Simulation summary

crystal & symmetry & theory & remark & ΔE$_f$ [eV atom⁻¹] \\
\hline
CuTaO$_3$ & C2/m & MACE-MPA-0 (machine-learned potential) & - & -2.24 \\
Li2NbBiO6 & R-3 & SevenNet-0 (machine-learned potential) & - & -1.83 \\
Ca$_2$ZnTe$_3$ & P$\bar{3}$m1 & hybrid DFT (HSE06) & doubtful: it includes the strain energy of another functional's geometry & -1.26 \\
Sn$_3$S$_2$Se & Immm & rSCAN & - & -0.41 \\